{"formula": "A15 V3Sn", "sg": "Pm-3n", "case": "uniaxial ε_[111] = -3.6%, ε_⊥ = 0", "xc": "r²SCAN", "mean distance to the nearest neighbour [Å]": 2.511, "shortest distance from V to its first shell of neighbours [Å]": 2.440, "longest distance from V to its first shell of neighbours [Å]": 3.099}
{"formula": "MgZn3Po4", "sg": "P-43m", "xc": "PET-MAD-S 1.6+D3(BJ) (machine-learned potential)", "volume [Å³/atom]": 32.3}
{"formula": "FeRh2In", "sg": "P4/mmm", "case": "parallel spin alignment", "xc": "r²SCAN", "volume [Å³/atom]": 15.0}
{"formula": "ordered Ga2S2Se0.5Te0.5", "sg": "C2/m", "xc": "MS1", "calculated band gap [eV]": 0.00}